DFT results

Crystal & Symmetry & System & Functional & Remark & E$_{vac}$ − E$_{VBM}$ [eV] \\
\hline
MnNbF6 & P-1 & (101) surface, ending in F over 2 F, from the bulk band edges & r²SCAN+U & - & 5.17 \\
Br6 Ca1 Rb4 (11$\bar{2}$0) surface & R$\bar{3}$c, rhombohedral & terminated by 2 Rb over 2 Br, from the bulk band edges & r²SCAN+rVV10 & - & 6.09 \\
Pt2 S4 Sr1 (010) surface & P2$_{1}$/m, monoclinic & terminated by a half-occupied layer of PtS$_{2}$ over SrPtS$_{2}$, PtS$_{2}$ and SrPtS$_{2}$, from the bulk band edges & DFT (r2SCAN) & - & 5.89 \\
Ge1 In2 Se4 (100) surface & C2/m, monoclinic & terminated by a half-occupied layer of Ge over Se, from the bulk band edges & r²SCAN+rVV10 & - & 4.90 \\
Na2BeGeO4 & P21/c & (102) surface, ending in NaO over Na, from the bulk band edges & hybrid DFT (HSE06) & - & 6.83 \\
Ag1 C2 N3 (11$\bar{2}$0) surface & P3$_{1}$21, trigonal & terminated by AgC$_{2}$N$_{4}$ (out of Ag$_{3}$C$_{2}$N$_{4}$) over 2 C, 2 N, Ag$_{3}$C$_{2}$N$_{4}$ and 2 C, from the bulk band edges & hybrid DFT (HSE06) & - & 7.36 \\
double perovskite Sr$_{2}$SmSbO$_{6}$ (010) surface & - & terminated by O over O and SrO, from the bulk band edges & hybrid DFT (HSE06) & 4f levels left out & 7.15 \\
Ca2 Hf7 O16 (0001) surface & R$\bar{3}$, rhombohedral & terminated by 3 O over 3 Hf, from the bulk band edges & DFT (r2SCAN) & - & 6.63 \\
Be1 Sb2 Si1 (101) surface & I$\bar{4}$2d, tetragonal & terminated by a half-occupied layer of Sb over Be, from the bulk band edges & hybrid DFT (HSE06) & - & 4.57 \\
La2NiO4 & I4/mmm & (001) surface, ending in O over La, from the bulk band edges & hybrid DFT (HSE06) & - & 4.47 \\
La3 O6 Y1 (110) surface & Ia$\bar{3}$, cubic & terminated by LaO$_{2}$ over Y$_{2}$O$_{2}$, from the bulk band edges & DFT (r2SCAN) & - & 4.77 \\
SrMn(SeO3)2 & P21/c & (010) surface, ending in O over half a plane of Se, O and SrO, from the bulk band edges & r²SCAN+U & - & 6.66 \\